First-principles data

When ordered HgTe0.25S0.75 (I-42m, no. 121) is calculated with r2SCAN+rVV10, the mass density is 7.69 g/cm3, the formation energy ΔEcp relative to the most competing phases is 48 meV/atom and the crystal binding energy relative to isolated atoms is 2.01 eV per atom.
We ran G0W0@r2SCAN on Ag2BeSiS4 (I-4) (gap: G0W0, wavelength: 248, thickness: 500) and found that its calculated G0W0 band gap used for the scissor correction of the spectrum is 3.61 eV.
When Gd2Zr2O7 (Fd-3m) (gap: HSE06, wavelength: 589, thickness: 500) is calculated with r2SCAN with independent particles and HSE06's gap, at long wavelengths, the static refractive index in the independent-particle approximation is 2.046 and the IPA birefringence Δn(0) in the static limit is 0.000.
When wurtzite-derived ZnTiN2 (temperature: 300, mass of: N, mass: 7.0) is calculated with Boltzmann equation in the hybrid HSE06, with N's mass set to 7, the coherence fraction κC/κL at 300 K (HSE06 phonon BTE, one element's mass changed) is 0.60 %, the proportion of heat-carrying phonon scattering due to 4-phonon interactions at 300 K (Peierls-Boltzmann equation, HSE06 hybrid functional, one element assigned a different mass) is 3.5 %, the 50% heat accumulation mean free path Λ50 at 300 K from the Boltzmann transport equation (HSE06, mass substitution on one element) is 194.8 nm, the κL along a at 300 K (HSE06 BTE, one element's mass changed) is 29.08 W m-1 K-1, the HSE06 phonon thermal conductivity in the b direction at 300 K from Boltzmann transport theory with one element's mass artificially altered is 29.26 W m-1 K-1 and the lattice thermal conductivity along the c axis at 300 K (BTE, HSE06) with the atomic mass of one element altered is 29.63 W m-1 K-1.
We ran r2SCAN+rVV10 on Cs2ZnZrSe4 (Fddd, no. 70) and found that its aa component of the lattice thermal conductivity tensor at 300 K (BTE with r2SCAN force constants) is 1.40 W m-1 K-1, its κ_lat,b (300 K, BTE, r2SCAN) is 0.42 W m-1 K-1, its lattice thermal conductivity along the c axis at 300 K (BTE, r2SCAN) is 0.26 W m-1 K-1, its r2SCAN BTE mean free path Λ50 at 50% thermal conductivity accumulation at 300 K is 4.6 nm, its direction-averaged phonon thermal conductivity of the isotopically pure crystal at 300 K from the Boltzmann transport equation with r2SCAN is 0.70 W m-1 K-1 and its four-phonon contribution to the total scattering rate of heat-carrying phonons at 300 K (BTE, r2SCAN) is 15.0 %.
We ran r²SCAN on AgMgInTe3 (Cm, no. 8) and found that its heat of formation is -0.6 eV per atom.
When pyroxene-type BiGaO3 is calculated with r2SCANh, the electronic dielectric constant is 4.53, the frequency of the softest optical mode at the Brillouin-zone center is 17 cm⁻¹ and the top of the phonon spectrum at Γ with the LO–TO correction applied is 758 cm⁻¹.
When Mn4C (Pm-3m, no. 221) is calculated with r²SCAN, the bulk modulus B0 is 102 GPa.
When HoPdGa (Pnma, no. 62) is calculated with r²SCAN, the heat of formation is -1.0 eV per atom.
We ran r²SCAN on the (010) surface plane of SrLaGaO4 (Cmcm, no. 63) and found that its surface energy γ is 0.9 J m⁻².
We ran r²SCAN on Ti8C4N (R-3m, no. 166) and found that its average volume per atom is 12 Å3/atom.
We ran r2SCAN+rVV10 on the (010) surface of K2CN2 (C2/m) and found that its surface energy γ is 0.3 J m⁻².
When the (101) surface plane of ordered Sr0.8Ca0.2O (C2/m, no. 12) is calculated with r²SCAN, the surface energy γ is 0.6 J m⁻².
We ran Meep, on r2SCAN+rVV10 on CuAsSe (Pnma, no. 62) and found that its 248 nm extinction ratio as a wire-grid polarizer is 25.6 dB and its wire-grid transmission for the passed polarisation at 248 nm is 47 %.
We ran r2SCAN+rVV10 on Zn2InPN4 (Pmn21, no. 31) and found that its G-modulus is 88 GPa and its Young's modulus E is 228 GPa.
We ran r²SCAN on polar Dion–Jacobson phase CsNdNb2O7 (remark: 4f moments left out) and found that its magnetic moment per atom is 0.0 μ_B/atom.
We ran r²SCAN on ZrTi2SnN (Cmcm, no. 63) and found that its electrical resistivity of a square nanowire 8 nm wide at 300 K (r2SCAN) is 30.5 μΩ·cm.
When the (101) surface of Zr3N4 (Pnma) is calculated with r²SCAN, the surface energy γ is 1.7 J m⁻².
When Ga2GeSe (I-42d, no. 122) is calculated with HSE06, the heat of formation is -0.3 eV per atom.
We ran r2SCAN+rVV10 on Ti4NiBi2 (I4/mcm) and found that its highest magnetic moment on any atom is 0.47 Bohr magnetons, its μ0M is 0.00 T, its absolute spin polarisation at the Fermi level is 0.00 % and its energy gain of the FM state over the most stable alternative spin configuration is -15 meV per magnetic atom.
When the (011) surface plane of SbSeS5 (P1, no. 1) is calculated with r2SCAN+rVV10, the surface energy γ is 0.1 J m⁻².
When Nd4NiMn3O12 (P-1, no. 2) is calculated with r2SCAN+U with the gap of HSE06, with independent particles, the k (film, λ = 365 nm) is 0.38 and the n (film, λ = 365 nm) is 2.23.
We ran HSE06 on beta-ZrMo2O8 and found that its heat of formation is -2.4 eV per atom.
We ran r2SCAN+U on 8H-Ba2CrTaO6 and found that its thermal-conductivity-weighted median phonon mean free path Λ50 at 300 K (Boltzmann transport, r2SCAN with Hubbard U) is 60.2 nm and its Γ_4ph/Γ_total of heat-carrying phonons at 300 K (r2SCAN+U, BTE) is 4.4 %.
When K2CuP (Cmcm, no. 63) is calculated with PBEsol, with the gap widened to HSE06's, the ion-clamped dielectric constant (Eg increased to the HSE06 value) is 5.5 and the ε_static (Eg widened to the HSE06 value) is 10.8.
When Ti4GeN3 (P63/mmc, no. 194) is calculated with r2SCAN+DMFT at 600 K with no U on the anions, the DMFT optical spectral weight below 0.5 eV relative to band theory is 96 %, the T_vis of a 10 nm metal film from DMFT is 31 %, the share of incident solar energy absorbed by a flat surface in DMFT is 34.8 %, the DMFT absorption coefficient at 5000 nm is 39.8 per μm, the reflectance at a wavelength of 5000 nm from dynamical mean-field theory is 92 % and the paramagnetic gap from the DMFT optics calculation is 0.0 eV.
We ran r²SCAN on Cu7Ge3 (C2/m) and found that its heat of formation is 0.1 eV per atom.
When the (01-12) surface of skutterudite Sn3Ir2Se3 (R-3) is calculated with r²SCAN (remark: may be polar), the surface energy γ is 1.1 J m⁻².
We ran Eliashberg theory (on r2SCAN's linear response, with PBEsol's spin-orbit correction) on Th3Si2S (Immm, no. 71) and found that its Sommerfeld constant from r2SCAN with any spin-orbit coupling correction included is 10.10 mJ/(mol K²), its anisotropic Eliashberg Tc (r2SCAN, with any spin-orbit correction) is 0.0 K, its electron-phonon coupling constant λ is 0.32, its r2SCAN-based isotropic Migdal–Eliashberg critical temperature corrected for spin-orbit interaction where applicable is 0.0 K, its λep⟨(ħω)²⟩ in r²SCAN, including any correction for spin–orbit coupling is 157 meV² and its Allen–Dynes logarithmic average frequency is 16.0 meV.
When ScPO4 (Cmcm, no. 63) is calculated with r2SCAN+U, the heat of formation is -3.2 eV per atom.
We ran r²SCAN on Y3Ge5 (Fdd2) and found that its bulk resistivity at room temperature is 123 μΩ·cm.
When Li3LaAs2 (P-3m1, no. 164) is calculated with ensemble Monte Carlo (on r2SCAN's valleys corrected by HSE06), the transient electron drift velocity averaged over the initial 50 nm at 100 kV/cm is 1.27 10⁷ cm/s and the drift velocity of electrons in an electric field of 100 kV/cm is 1.13 10⁷ cm/s.